DFT results

At the rev-vdW-DF2 level, the band of the Si-H stretch of SiH bonded to four Si (one mode per cell) at the reacting site after the step SnH4(g) → SnH3* + H* (at an adatom and the nearest rest atom (bare Si and bare Si)) on clean Si(111)-2×2 with adatoms (1.5 nm² cell) (remark: the product may have lower forms) shows an ω<sub>harm</sub> of 2042 cm^-1.